First-principles data

r2SCAN meta-GGA gives Ti substituting for Co at the coincidence interface of Si-terminated CoSi2(111) with Ta-terminated WC-type TaN(0001) (substituting for Co 1.5 Å from the interface plane, one solute atom per 0.86 nm², matched at 7:12 surface cells, rotated by 10.9°, TaN strained by -2.2% and -2.2%) (remark: not checked against measurements; an idealized interface, with no sites tried inside the TaN) a segregation energy relative to a substitutional site in bulk CoSi2 (negative = favorable segregation) of -0.83 eV. RPBE predicts that S substituting for Co at the Σ11 (113)[1-10] symmetric tilt grain boundary in fluorite CoSi2 (one solute atom per 0.94 nm²) (remark: not checked against measurements; the solute relaxes over 1 Å off that site) has a lowest segregation energy, referenced to a substitutional site in bulk CoSi2 (negative values favour segregation) of -0.82 eV. r2SCAN meta-GGA gives Cu_Si at the CoSi2(111)/β-Si3N4(0001) coincidence interface (Si-terminated CoSi2) (solute occupying an Si site 2.3 Å from the interface plane, one per 0.49 nm², surface cells matched 4:1, rotated by 0°, Si3N4 strained -1.2% and -1.2%) (remark: not checked against measurements; an idealized interface, with no sites tried inside the Si3N4) a segregation energy relative to a substitutional site in bulk CoSi2 (negative = favorable segregation) of -0.46 eV. r2SCAN meta-GGA gives Si substituting for Co at the coincidence interface of Si-terminated CoSi2(111) with bcc Ta(110) (one antisite atom per 1.22 nm², matched at 5:8 surface cells, rotated by 24.7°, Ta strained by 0.5% and -1.5%) (remark: not checked against measurements; an idealized interface, with no sites tried inside the Ta) a lowest segregation energy, referenced to a substitutional site in bulk CoSi2 (negative values favour segregation) of -0.04 eV. r2SCAN meta-GGA gives S substituting for Co at the coincidence interface of Si-terminated CoSi2(111) with Ru(0001) (interfacial solute density of one atom per 0.86 nm², 7:13 surface cells in coincidence at 5.2°, ruthenium layer strained by 2% and 2%) (remark: not checked against measurements; an idealized interface, with no sites tried inside the Ru) a lowest segregation energy, referenced to a substitutional site in bulk CoSi2 (negative values favour segregation) of -0.40 eV. r2SCAN meta-GGA predicts that Al_Si at the CoSi2(111)/3C-SiC(111) coincidence interface with Si termination on both sides (solute occupying an Si site 1.0 Å from the interface plane, one per 1.10 nm², surface cells matched 9:13, rotated by 13.9°, SiC strained 1.5% and 1.5%) (remark: not checked against measurements; an idealized interface, with no sites tried inside the SiC) has a segregation energy relative to a substitutional site in bulk CoSi2 (negative = favorable segregation) of 0.36 eV. RPBE predicts that substitution of Si by Al at the coincidence interface formed by the Si-terminated (111) surface of CoSi2 and the (0001) surface of Ti (interfacial solute density of one atom per 0.86 nm², 7:12 surface cells in coincidence at 10.9°, titanium layer strained by -2.2% and -2.2%) (remark: not checked against measurements; an idealized interface, with no sites tried inside the Ti; the partner has distorted; the interface was relaxed in a higher electronic state) has a lowest segregation energy, referenced to a substitutional site in bulk CoSi2 (negative values favour segregation) of -0.26 eV.